DFT results

In3 Lu3 Se1 Te5 (space group Cm, #8) by GGA-PBEsol (remark: doubtful: it relaxed to a cell whose proportions differ from the given one's by over 8%) -> energy of mixing from LuInSe2 and LuInTe2 in the R3m structure 1.436 meV/atom